DFT results

HISS+SOC predicts that C2Pb2TiZr3 (space group P3m1) has an electronic density of states near the Fermi level (within about 0.2 eV) of 0.346 states/eV per atom.
r2SCAN meta-GGA gives the ruthenium palladium platinum silicide RuPd4PtSi3 (space group Amm2) (remark: without LO-TO splitting) a maximum zone-center phonon frequency (no LO-TO splitting) of 396 1/cm.
SevenNet-l3i5 (machine-learned potential) predicts that intermetallic La3Au2 (space group I4/mmm) (remark: doubtful: it relaxed to a cell whose proportions differ from the given one's by over 8%) has a Voigt–Reuss–Hill shear modulus of 12.92 GPa, a Young's modulus E in the Hill approximation of 35.39 GPa, a C11 of 62.17 GPa, a C12 of 34.43 GPa, a C13 of 36.52 GPa and a C33 of 67.46 GPa.
SevenNet-0 (machine-learned potential) gives the strontium copper silicide SrCuSi2 (space group Cmcm) (remark: without LO-TO splitting) a maximum zone-center phonon frequency (no LO-TO splitting) of 341 1/cm.
CHGNet 0.3.0+D3(BJ) (machine-learned potential) predicts that ordered SnS1.5Se0.5 (space group C2/m) ((001)-plane biaxial strain: +2%) has a volume of 23.3 A^3/atom.
GGA-PBEsol gives intermetallic LaNi3PtAl6 (space group Amm2) an enthalpy of formation of -0.70 eV atom⁻¹.
HSE06 hybrid DFT predicts that NiGe (space group C2/m) (+1.5% biaxial strain in the (001) plane) has an electronic density of states near the Fermi level (within about 0.2 eV) of 0.246 states/eV per atom, an E_strain of 5.047 meV per atom and a mean biaxial stress (tension positive) of 4.086 GPa.
GGA-PBEsol predicts that intermetallic PdCoSn6 (space group R-3) has a min. optical phonon freq. at Γ (imag. as negative) of 14.94 1/cm.